Calculated properties

AlN [No. 186], ordered alloy with Si substituting for 1 of 8 Al atoms, wurtzite phase, neutral Al7SiN8 cell with P3m1 symmetry, under uniaxial tensile stress in the [0001] direction; r2SCAN (remark: run without spin, though a magnetic state lies lower at the highest stress); separation of the aluminum–nitrogen neighbours most extended by the load at 12.5% applied tensile strain 2.241 Å; separation of the aluminum–nitrogen neighbours most extended by the load at 13.8% applied tensile strain 2.341 Å; separation of the aluminum–nitrogen neighbours most extended by the load at 15% applied tensile strain 2.495 Å